DFT results

Crystal	Symmetry	System	Method	Calculated direct gap Eg,dir [eV]
MgCu2GeSe4	I-42m	(100) surface, 14.3 Å film	r2SCAN+D3(BJ)	0.772